Calculated properties

compound  symmetry  system  theory  magnetic moment per atom [μB per atom]  experiment
HfO8Ti2W  P2  -  revPBE  0.12  -
B20 MnSi(001) slab  -  thickness t = 11.2 Å  LDA  0.63  -
FeNi(001) slab  Cccm  thickness t = 8.7 Å  RPBE  1.76  -
VO2  -  (100) film, about 9 Å thick  AM05  0.33  -
K2NiO2  I4/mmm  -  r²SCAN  0.40  -
MnBi  P63/mmc  -  PBEsol  1.68  saturation moment per atom 1.98 μB (low-temperature phase)
Li2MoO4V(010) slab  C2/m  thickness t = 4.1 Å  LDA  0.05  -
CoFe(100) slab  Cmmm  thickness t = 6.9 Å  PBE  2.26  -